DFT results

Calculations on a Hf atom (bonded to 6 O at 2.10 to 2.29 Å and 1 N at 2.20 Å; bonded to the added N; 2.9 Å into the monoclinic HfO2(010) from the electrode's outer plane) at N on O's site (1.4 Å outside the electrode's outer plane) in a stack of monoclinic HfO2(010) between Mo(110) electrodes with LAK ΔSCF on r²SCAN geometries (remark: atoms' shifts narrowly missed their lab check; one small model of the interface; a final state screened by an electron from the metal, up to 1 eV under the poorly screened one; the oxide's binding energies are probably too high) yield a Hf 4f binding-energy shift from gaseous HfF4 (Fermi-level reference for the solid, vacuum-level reference for the gas) of -8.67 eV.